Calculated properties

Formula, Space group, System, Method, Result
SrCa3Sn2 (011) surface, No. 26, "Ca-terminated, with Sn and Ca beneath and, on the other side, Sr-terminated, with CaSn beneath", r²SCAN, mean surface energy γ 0.80 J/m²; mean direction-averaged surface stress (tensile positive) 0.1 N/m
Hf3B4 (011) surface, No. 71, "Hf-terminated, with Hf and B beneath and, on the other side, Hf-terminated, with B beneath", r²SCAN, mean surface energy γ 3.55 J/m²; mean direction-averaged surface stress (tensile positive) 2.7 N/m
Co13Ga3, Amm2, "(111) surface, ending in Co7Ga over Co6Ga2 and, on the other side, ending in Co6Ga2 over Co7Ga", r²SCAN, mean surface energy γ 1.93 J/m²; mean direction-averaged surface stress (tensile positive) 3.5 N/m
Cu3Ga2(SeO3)6, P21/c, "(010) surface, ending in Cu (out of CuGa2) over 3 O (out of 4 O), SeO, Cu, SeO (out of Se2O), 2 O, half a plane of O and Se2O and, on the other side, ending in half a plane of O over Se (out of Se2O), O, O (out of 4 O), 2 Ga (out of CuGa2) and 4 O", r²SCAN, mean surface energy γ 0.58 J/m²; unoccupied surface-state position below the conduction band edge 0.22 eV; mean direction-averaged surface stress (tensile positive) 0.3 N/m
hexagonal Mn5Si3 (10-11) surface, No. 193, "terminated by 2 Mn, with MnSi beneath and, on the other side, MnSi-terminated, with MnSi and MnSi beneath", r²SCAN, mean surface energy γ 1.90 J/m²; mean direction-averaged surface stress (tensile positive) 1.5 N/m
MgCdGe2P4, I-4, "(001) surface, ending in half a plane of CdGe over 2 P", r²SCAN, mean surface energy γ 0.93 J/m²; height of occupied surface states above the valence-band maximum (VBM) 0.11 eV; unoccupied surface-state position below the conduction band edge 1.13 eV; mean direction-averaged surface stress (tensile positive) 1.0 N/m
Mg6NiO8, Fm-3m, "(100) surface, ending in O over Mg4O2 and, on the other side, ending in Mg2NiO4 over O", r2SCAN+U, mean surface energy γ 1.18 J/m²; height of occupied surface states above the valence-band maximum (VBM) 0.25 eV; unoccupied surface-state position below the conduction band edge 0.38 eV; mean direction-averaged surface stress (tensile positive) 2.4 N/m
Mg6ZrO8, Fm-3m, "(100) surface, ending in O over Mg4O2 and, on the other side, ending in Mg2ZrO4 over O", r²SCAN, mean surface energy γ 0.98 J/m²; height of occupied surface states above the valence-band maximum (VBM) 0.37 eV; unoccupied surface-state position below the conduction band edge 1.30 eV; mean direction-averaged surface stress (tensile positive) 2.5 N/m
AgHg2InSe4 (110) surface, No. 121, "AgInSe2-terminated, with Hg2Se2 beneath and, on the other side, Hg2Se2-terminated, with AgInSe2 beneath", r2SCAN+rVV10, mean surface energy γ 0.39 J/m²; mean direction-averaged surface stress (tensile positive) 0.4 N/m
Pd8In2Se (100) surface, No. 123, "Pd5Se-terminated, with Pd3In2 beneath and, on the other side, Pd3In2-terminated, with Pd5Se beneath", r²SCAN, mean surface energy γ 1.30 J/m²; mean direction-averaged surface stress (tensile positive) 1.2 N/m
Ag2GaSbTe4, Fmm2, "(112) surface, ending in 2 Te over GaTe and, on the other side, ending in Te over Sb", r2SCAN+rVV10, mean surface energy γ 0.38 J/m²; mean direction-averaged surface stress (tensile positive) 0.4 N/m
YAg2Si2, I4/mmm, "(101) surface, ending in Ag over Si and, on the other side, ending in Y over Ag", r²SCAN, mean surface energy γ 1.42 J/m²; mean direction-averaged surface stress (tensile positive) 0.7 N/m
Zn2SnSiAs4, I-4, "(101) surface, ending in Zn over As and, on the other side, ending in As over Zn", r²SCAN, mean surface energy γ 0.86 J/m²; mean direction-averaged surface stress (tensile positive) 1.1 N/m
La2CuAuAl6 (112) surface, No. 99, "CuAu-terminated, with La2Al4 beneath and, on the other side, terminated by 2 Al, with La2Al4 beneath", r²SCAN, mean surface energy γ 1.26 J/m²; mean direction-averaged surface stress (tensile positive) 1.0 N/m
MnRu (111) surface, No. 221, "Ru-terminated, with Mn beneath and, on the other side, Mn-terminated, with Ru beneath", r²SCAN, mean surface energy γ 2.87 J/m²; mean direction-averaged surface stress (tensile positive) 1.7 N/m
LaRh3Ga2 (11-21) surface, No. 191, "LaRh2Ga2-terminated, with Rh beneath and, on the other side, Rh-terminated, with LaRh2Ga2 beneath", r²SCAN, mean surface energy γ 1.58 J/m²; mean direction-averaged surface stress (tensile positive) 1.5 N/m
CaMnIrGe2 (103) surface, No. 119, "terminated by half a layer of Mn, with Ir beneath and, on the other side, terminated by half a layer of Mn, with Ge beneath", r²SCAN, mean surface energy γ 1.15 J/m²; mean direction-averaged surface stress (tensile positive) 0.4 N/m
Sr14Al8Ge3, R-3, "(01-12) surface, ending in 2 Sr over Al and, on the other side, ending in Al over Sr", r²SCAN, mean surface energy γ 0.58 J/m²; mean direction-averaged surface stress (tensile positive) 0.6 N/m
CuHg2GaSe4, I-42m, "(110) surface, ending in CuGaSe2 over Hg2Se2 and, on the other side, ending in Hg2Se2 over CuGaSe2", r2SCAN+rVV10, mean surface energy γ 0.42 J/m²; mean direction-averaged surface stress (tensile positive) 0.4 N/m
tetragonal spinel manganese orthotitanate (100) surface, -, "terminated by half a layer of O, with 2 Mn beneath and, on the other side, terminated by half a layer of O, with Mn3Ti beneath", r2SCAN+U, mean surface energy γ 1.22 J/m²; unoccupied surface-state position below the conduction band edge 0.36 eV; mean direction-averaged surface stress (tensile positive) 0.9 N/m
Mg2PtZn3 (10-11) surface, No. 166, "terminated by half a layer of Mg, with Zn beneath and, on the other side, terminated by half a layer of Mg, with PtZn2 beneath", r²SCAN, mean surface energy γ 1.25 J/m²; mean direction-averaged surface stress (tensile positive) 1.3 N/m
PdAgAu2 (100) surface, No. 123, "PdAu-terminated, with AgAu beneath and, on the other side, AgAu-terminated, with PdAu beneath", r²SCAN, mean surface energy γ 1.26 J/m²; mean direction-averaged surface stress (tensile positive) 1.9 N/m
BaNi9P5 (10-10) surface, No. 194, "terminated by 2 P, with 2 Ni beneath and, on the other side, terminated by 2 Ni, with 2 P beneath", r²SCAN, mean surface energy γ 1.58 J/m²; mean direction-averaged surface stress (tensile positive) 1.0 N/m
BaNi2S4, P21/m, "(001) surface, ending in half a plane of BaS over BaS and, on the other side, ending in half a plane of BaS over S", r²SCAN, mean surface energy γ 0.55 J/m²; height of occupied surface states above the valence-band maximum (VBM) 0.11 eV; unoccupied surface-state position below the conduction band edge 0.45 eV; mean direction-averaged surface stress (tensile positive) 0.9 N/m
Mn2TaSe6 (40-1) surface, No. 12, "Se-terminated, with MnSe beneath and, on the other side, Se-terminated, with Ta beneath", r2SCAN+rVV10, mean surface energy γ 0.34 J/m²; mean direction-averaged surface stress (tensile positive) 0.2 N/m
Ag2GaBS4 (101) surface, No. 82, "Ag-terminated, with S beneath and, on the other side, S-terminated, with B beneath", r²SCAN, mean surface energy γ 0.36 J/m²; mean direction-averaged surface stress (tensile positive) 0.3 N/m
Ba2SrTeO6 (01-12) surface, No. 148, "terminated by 2 O, with SrTe beneath and, on the other side, O-terminated, with 2 Ba beneath", r²SCAN, mean surface energy γ 1.01 J/m²; height of occupied surface states above the valence-band maximum (VBM) 0.63 eV; unoccupied surface-state position below the conduction band edge 1.59 eV; mean direction-averaged surface stress (tensile positive) 0.8 N/m
Cu4Ti7S16, R3m, "(10-11) surface, ending in S (out of 3 S) over Cu and, on the other side, ending in 2 S (out of 3 S) over S", r²SCAN, mean surface energy γ 0.59 J/m²; mean direction-averaged surface stress (tensile positive) 0.8 N/m
Ti2V2GeSi, P4mm, "(101) surface, ending in V over Ge and, on the other side, ending in Ti over Ti and V", r²SCAN, mean surface energy γ 2.77 J/m²; mean direction-averaged surface stress (tensile positive) 1.5 N/m
Zr6MnTe2 (11-20) surface, No. 189, "terminated by 2 Zr, with MnTe2 beneath and, on the other side, Zr-terminated, with 2 Zr beneath", r²SCAN, mean surface energy γ 1.28 J/m²; mean direction-averaged surface stress (tensile positive) 0.5 N/m
GeAs4Se7 (0001) surface, No. 164, "Se-terminated, with As, Se and Ge beneath and, on the other side, Se-terminated, with As, Se and As beneath", r2SCAN+rVV10, mean surface energy γ 0.17 J/m²; cleavage energy 21.5 meV/Å²; mean direction-averaged surface stress (tensile positive) 0.2 N/m
Mg2SnSiP4 (101) surface, No. 82, "terminated by half a layer of P, with Mg, P and Sn beneath and, on the other side, terminated by half a layer of P, with Mg beneath", r²SCAN, mean surface energy γ 0.91 J/m²; height of occupied surface states above the valence-band maximum (VBM) 0.28 eV; unoccupied surface-state position below the conduction band edge 0.36 eV; mean direction-averaged surface stress (tensile positive) 1.2 N/m